{"compound": "As₈Cs₉I₆Ta", "space_group": "#75", "system": "(110) face", "method": "r²SCAN+rVV10", "surface energy [J/m²]": 0.22}
{"compound": "AlB₁₂Co₂V₄", "space_group": "#71", "method": "DFT (r2SCAN)", "shear modulus [GPa]": 218, "Young's modulus [GPa]": 521}
{"compound": "Mn6Fe", "space_group": "I4/mmm", "method": "DFT (r2SCAN)", "largest atomic moment [μB]": 3.87, "magnetisation [T]": 0.00, "size of the spin polarisation at Fermi level [%]": 0.00}
{"compound": "CuO₃Sm", "space_group": "#62", "method": "r²SCAN+U", "energy of formation [eV per atom]": -2.26}
{"compound": "NiGaSe2", "space_group": "I-42d", "method": "rev-vdW-DF2", "calculated band gap [eV]": 0.00}
{"compound": "Fe₃Ni₃Sb₄", "space_group": "#8", "method": "r²SCAN+rVV10", "energy of formation [eV per atom]": -0.15}
{"compound": "Mn₂Sb₂Sr₃Te₂", "space_group": "#166", "method": "hybrid DFT (HSE06)", "calculated band gap [eV]": 1.09}
{"compound": "Bi₂Mn₂O₃Se₂", "space_group": "#139", "method": "DFT (r2SCAN)", "net moment [μB per atom]": 0.00}
{"compound": "AsFeLi", "space_group": "#129", "system": "double counting: fixed, bands: r2scan, kelvin: 600", "method": "r²SCAN+DMFT at 600 K with a fixed double counting, paramagnetic", "paramagnet's gap by DMFT [eV]": 0.0, "paramagnet's largest lasting local moment along one axis by DMFT [μB]": 0.50, "largest instantaneous local moment along one axis by DMFT [μB]": 1.84}
{"compound": "AgAlO2", "space_group": "I-42d", "method": "hybrid DFT (HSE06)", "calculated least direct gap [eV]": 2.64, "calculated band gap with spin-orbit coupling [eV]": 2.28, "experimental value": "AgAlO2 (β, cristobalite type): band gap = 2.95 eV"}
{"compound": "AlF₂NSeSi", "space_group": "#14", "method": "r²SCAN+rVV10", "volume [Å³ per atom]": 14.9}
{"compound": "Ni₇O₈", "space_group": "#225", "system": "gap: own, wavelength: 589, thickness: 500", "method": "r²SCAN+U with independent particles and r²SCAN+U's gap, at long wavelengths", "long-wave refractive index by independent particles": 2.51, "long-wave birefringence by independent particles": 0.001}
{"compound": "AsCa₂I", "space_group": "#166", "system": "light: 450, lifetime: 1, gap: HSE06, bands: semilocal", "method": "a photovoltaic cell's simulation (drift-diffusion, with HSE06's gap and AMSET on r²SCAN's bands)", "cell efficiency under the laser at 450 nm [%]": 49.6, "open-circuit voltage under the laser at 450 nm [V]": 1.70, "short-circuit current per watt under the laser at 450 nm [mA/W]": 356, "fill factor under the laser at 450 nm [%]": 82}
{"compound": "Al2TaO5", "space_group": "Pnnm", "method": "DFT (r2SCAN)", "density [g/cm³]": 5.37, "energy above competing phases [meV/atom]": 106, "cohesive energy [eV/atom]": 6.73}
{"compound": "I₂SeSr₂", "space_group": "#166", "method": "r²SCAN+rVV10", "net moment [μB per atom]": 0.00}
{"compound": "CoO₃Sn", "space_group": "#161", "method": "DFT (r2SCAN)", "volume [Å³ per atom]": 11.2}